DD-PBE0 on HSE06 geometries run on Ge-I, platinum substitutional, at the measured lattice, charge -1, spin 1/2, about Cs symmetry, nucleus: Ge with 4 Ge at 2.44 to 2.46 Å, 3.87 Å from the atom with the most spin, mean of 2 alike (remark: sensitive to the k-mesh; rough, as it's sensitive to the k-mesh; the isotropic part lacks core polarization) finished: isotropic component of the germanium-73 hyperfine tensor = -12.1 MHz, uniaxial part (A∥ − A_iso)/2 of the Ge-73 hyperfine tensor = -1.02 MHz
PW6B95-D3(BJ)//ωB97X-D3(BJ) run on the gas-phase protolysis RuF5 + HCOOH → Ru(HCOO)F4 + HF (remark: the same calculation in ωB97M-V missed its lab check on activation energies) finished: ΔH‡ for the quartet channel at T = 298 K referenced to the isolated reactants = -55.1 kJ/mol
r²SCAN+rVV10//rev-vdW-DF2 run on dissociation of adsorbed HCl into adsorbed Cl and H on Al/Ru-terminated RuAl(110) (remark: not checked against measurements; the slab's lower magnetic state isn't used) finished: reaction energy for separately adsorbed reactants and products = -1.85 eV
DFT-r2SCAN run on a-Ga2O3, Ga atom (bonded to 4 O at 1.81 to 1.92 Å), non-defective cell, melt-quench realization 5 (remark: such values missed their lab check; a learned potential made the glass; the sign means little, as η is near 1) finished: ⁷¹Ga quadrupole coupling constant (C_Q) = 21.0 MHz, η (EFG) = 0.93
r²SCAN with a full core hole run on amorphous In-Ga-Zn oxide (In:Ga:Zn = 2:2:1), O atom (of a hydroxyl; neighbours Zn at 2.04 Å (which has 5 O), In at 2.23 Å (6 O), In at 2.38 Å (7 O); H at 0.970 Å; 0.97 Å from the defect) at interstitial H (charge +1; as a hydroxyl; nearest metals In at 2.5 Å, In at 2.7 Å, In at 2.7 Å, In at 2.7 Å and Zn at 2.7 Å) (remark: such values missed their lab check; a learned potential made the glass; includes a lasting rearrangement of the glass) finished: change in oxygen K-edge X-ray absorption onset energy from that of the same atom without the defect = 2.28 eV, ΔE_centroid (O K-edge XAS, relative to the same atom without the defect) = 1.04 eV
DFT-PBEsol run on Pt (space group Fm-3m, no. 225), loosely packed step along the [11-2] direction on the (111) facet, vicinal (354), 11.1 Å terraces, step height 1 ML, no reconstruction, Pt site with CN = 6 for r_cut = 3.32 Å finished: displacement u⊥ from the bulk lattice site (normal to the vicinal plane, positive outwards) = -0.22 Å, average bond length change relative to bulk = -3.8 %, occupied d-band center relative to the Fermi level = -2.54 eV
DFT-r2SCAN run on restructured model of amorphous Si3N4 containing NH2 and NH, one impact of a neutral 25 eV Cl atom, impacting along the normal, with in-plane distances of 1.12 Å from N (4.2 Å below the surface top) and 0.41 Å from Si (5.2 Å below the surface top), at 0 K (remark: not checked against measurements; one trajectory, not a mean; a learned potential made the glass) finished: net energy change after the Cl impact: relaxed slab with the Cl plus whatever left it at rest, minus pristine slab plus free Cl = -1.19 eV
rev-vdW-DF2 run on atomic N on the Al-terminated γ-TiAl(110) surface, indices of the four-atom cell, 1.5 N atoms/nm², most stable site (remark: this method missed its lab check on pure metals) finished: E_ads(N) vs. NH3(g) − 3/2 H2(g) (exothermic if < 0) = -1.23 eV
HSE06 ΔSCF on HSE06+D3(BJ) geometries run on amorphous HfO2 on monolayer WS2, Hf atom (bonded to 6 O at 1.95 to 2.68 Å; 2.5 Å from the defect's centre; 2.5 Å into the amorphous HfO2 from the interface) at an O vacancy (charge +2; 1.1 Å into the amorphous HfO2 from the interface) in a stack (remark: atoms' shifts narrowly missed their lab check; one small model of the interface; atoms move off their sites; the defect has rebonded away from its first site; the frozen core made Hf's shifts 21% too large in test molecules) finished: ΔEB(Hf 4f) referenced to the average line position inside the a-HfO2 layer without the defect = 0.06 eV
DFT-r2SCAN run on As1 Ga1 (space group F-43m, no. 216), Ge_As at the As core of the perfect 60° dislocation, Burgers vector 1/2⟨110⟩, line along ⟨110⟩, glide plane (111), core structure: glide set, with a 5/7 ring and a single period, one defect per 16.0 Å of line (remark: this method missed its lab check in Si; includes the potential of a charged line, which depends on the cell) finished: binding energy to the dislocation (positive = attractive) for a mid-gap Fermi level, charge state +1 at the core and -1 in the bulk = 0.64 eV, binding energy to the dislocation in charge state -1 (positive = attractive) = 0.23 eV
DFT-HSE06 run on C on Ga's site with added H near the interface of Al2O3 on GaN(0001), distance from interface 1 1.3 Å, within GaN, (0001) Ga-face in contact with Al2O3 (remark: one site in one model; the passivant doesn't stay bonded at the defect; its depth differs with its charge; this method missed its lab check) finished: energy of the +2/0 transition level relative to the valence-band edge of GaN = 1.78 eV
HSE06 on r²SCAN geometries run on amorphous In-Zn-O with In:Zn = 1:3, O atom (bonded to 4 Zn at 1.93 to 2.03 Å), non-defective cell, melt-quench realization 7 (remark: such values missed their lab check; a learned potential made the glass) finished: ¹⁷O C_Q = -2.14 MHz
r²SCAN+rVV10 run on one NH3 molecule on free-standing trigonal-prismatic (1H) monolayer MoS2 with a vacancy cluster of one Mo and all six surrounding S, chemisorbed (remark: one such state, which may not be the lowest) finished: longest N–H bond, molecule = 1.035 Å, maximum atomic displacement Δr_max within the membrane = 0.19 Å, net spin magnetic moment μs = 2 μB, max. antiparallel local moment (PAW sphere, absolute value) = 0.28 μB, largest local magnetic moment (magnitude, within the PAW sphere) = 0.77 μB
LAK on r²SCAN geometries run on amorphous In-Ga-Zn oxide (In:Ga:Zn = 3:1:2), Zn atom (bonded to 3 O; 3.61 Å from the defect) at an O vacancy with one H 3.6 Å away (charge -1; as H on metal; the missing O was bonded to 3 In and 1 Ga; the metals nearest to the vacant site are Zn at 1.5 Å, Ga at 1.6 Å, In at 2.5 Å, Zn at 2.8 Å and Zn at 3.5 Å) (remark: such values missed their lab check; a learned potential made the glass; it may ionize in a larger cell; metals trap two of the electrons, and in HSE06 such forms are almost never as stable as charge +1) finished: C_Q (e²qQ/h) of ⁶⁷Zn = 50.4 MHz
transition-state theory on r²SCAN+rVV10 run on La2Si2O7 (amorphous), reaction La-O + H2 → La-H + H-O of one molecule with one La-O bond, one typical site: 2.43 Å bond, attacked La with 8 O neighbors, leaving O with 1 Si and 2 La neighbors, angles to the bond 108° and 157° (remark: not checked against measurements; a learned potential made the glass; other bonds change too; may be several orders of magnitude too high; the search is unsure in glasses with a metal; includes the molecule's move from another atom, where it may react more easily; rough, as the saddle's unstable mode wasn't resolved; the attacked bond doesn't fully break; no tunnelling or back reaction) finished: log10 rate coefficient (s⁻¹, molecule already at the bond, 25 °C) = -13.2
r²SCAN+rVV10 run on free-standing TiO2 in the rutile structure (P42/mnm, (110) slab, thickness = 6 cation layers), 2×1 cell with bare faces: 2 In substituted for Ti, 1 V_O, 38 Å² cell, dopant layer = 2nd cation layer from the surface (remark: not checked against measurements) finished: solution energy (taking up bixbyite In2O3 and giving off rutile TiO2) = 1.239 eV per In, ΔE_vac(doped) − ΔE_vac(undoped) with ΔE_vac taken as dopant-side face minus far face = -0.35 eV
DFT-r2SCAN run on InP (space group F-43m), Cu on In's site at the In core of the 30° Shockley partial, Burgers vector 1/6⟨112⟩, line along ⟨110⟩, glide plane (111), core structure: glide set, with its core atoms paired along the line, one defect per 16.7 Å of line (remark: this method missed its lab check in Si) finished: binding energy to the dislocation (positive = attractive) at a Fermi level 0.56 eV above the VBM = 1.49 eV, binding energy to the dislocation (positive = attractive) at a Fermi level 1.01 eV above the VBM = 0.59 eV
DFT-r2SCAN run on single interstitial Zn atom in a-Ni50Ta50, relaxed from the largest voids, site-averaged (remark: not checked against measurements; a learned potential made the glass) finished: insertion energy relative to bulk Zn = 0.68 eV, solution energy at the saddle point of the lowest-barrier hop, relative to bulk Zn = 1.90 eV
r²SCAN+rVV10 run on α-cristobalite SiO2(101) with a single-silanol density of 4.9 nm⁻², reaction O-H* + B(OiPr)3 → O-B(OiPr)2* + iPrOH (first ligand exchange), simulation box cross-sectional area: 1.63 nm2 (remark: charges from the smooth valence density) finished: Bader partial charge q of the B reaction center in the transition state = 2.40 e
r²SCAN ΔSCF on HSE06 geometries run on SiO2/4H-SiC (polar faces), C atom (bonded to 1 H at 1.09 Å and 3 Si at 1.85 to 1.86 Å; bonded to the added H; 3.9 Å into the 4H-SiC from the interface at the Si face (0001) of 4H-SiC) at a Si vacancy with added 2 H (charge -1; spin moment 1 μB; 3.4 Å into the 4H-SiC from the interface at the Si face (0001) of 4H-SiC) in a stack (remark: atoms' shifts narrowly missed their lab check; one small model of the interface; the mean of any spin-split line) finished: C 1s core-level shift (CLS) referenced to the same atom in the defect-free cell = -0.47 eV
PBEsol on r²SCAN geometries run on Ir1 Si1 (space group Pnma, no. 62), Na dissolved, chemical-potential range limited by precipitation of the pure elements or by vacancies forming spontaneously, without other compounds as competing phases (remark: the same calculation in r2SCAN missed its lab check; may not be converged with the cell's size; this route is in doubt) finished: Q (V_Si mechanism, equilibrium, Ir-rich, from the most stable site) = 3.07 eV, activation energy for Si-vacancy-mediated diffusion at equilibrium under Si-rich conditions, referenced to the most stable site = 7.38 eV
r²SCAN on HSE06 geometries run on monoclinic HfO2 (space group P21/c, no. 14), lithium interstitial defect next to a calcium atom occupying a hafnium lattice site, charge 0, spin 1/2, about C1 symmetry, nucleus: O with 3 Hf at 2.11 to 2.15 Å and 1 O at 2.29 Å, 2.29 Å from the atom with the most spin (remark: this charge is never the stable one; in a test radical the isotropic part was over 25% off the all-electron value) finished: a_iso(¹⁷O) = -72.2 MHz, ¹⁷O anisotropic HFCC A_aniso (A∥ = A_iso + 2A_aniso) = -61.4 MHz
rev-vdW-DF2 run on bare Pd(111), ordered monolayer of the phosphonic acid C6H7O3P (R-PO(OH)2 → RPO3H* + ½ H2, R = phenyl) (remark: this kind of calculation missed its lab check; r2SCAN+rVV10's magnetism here may be an artefact; at one density or more, without spin, though the layer may be magnetic) finished: packing density with the lowest energy per molecule among 3.81, 4.36 and 5.09 = 3.81 molecules/nm²
r²SCAN+rVV10 run on m-phase HfO2 (P21/c) containing lanthanum at 12.5% and molybdenum at 6.25% of all cations, σ = 0, single SQS configuration, Hf26La4Mo2O64 (remark: not checked against measurements; the monoclinic phase is strongly distorted) finished: direction-averaged optical permittivity = 4.73